{"compound": "amorphous Si3N4 with 4.3 F and 4.3 NH per nm²", "system": "band of the Si-F stretch of F bonded to Si (the higher in wavenumber of 2 such; one mode per cell), 1.2 nm² cell", "method": "PBEsol", "remark": "one small patch, and a learned potential made the glass", "avg. bond length (stretching bonds) [angstrom]": 1.596}
{"compound": "Ge(100)-p(2×2) (clean, buckled dimers)", "system": "band of the Hf-N stretch of N bonded to two C, Ge and Hf (mixed with the skeletal bend at N bonded to two C, Ge and Hf; skeletal bend at Ge bonded to three Ge and N; one mode per cell) at the reacting site after the step Hf(NMe2)4 → Hf(NMe2)3* + NMe2*, 1.3 nm² cell", "method": "rev-vdW-DF2", "remark": "the product may have lower forms", "avg. bond length (stretching bonds) [angstrom]": 2.230}